Simulation summary

At the PW91 level, the (010) surface plane of GaAlS₃ in Cc (d_slab = 12.8 Å) (remark: doubtful: it includes the strain energy of another functional's geometry) shows a surface energy of 0.48 J/m2.

According to PET-OMat-S (machine-learned potential), Ga₂AlP₂As in P3m1 has a shear modulus (Hill average) of 45.27 GPa, a Young's modulus (Hill average) of 112.2 GPa, an elastic constant C11 of 139.3 GPa, an elastic constant C12 of 41.80 GPa, an elastic constant C13 of 33.11 GPa and an elastic constant C33 of 149.9 GPa.

According to PBEsol, the (11-20) surface of PbSi2Ge3 in P3m1 (6.2 Å film) has a work function of 4.58 eV.

At the PBEsol level, rock salt CdSe shows a mean Fermi velocity of 4.235 10⁵ m/s.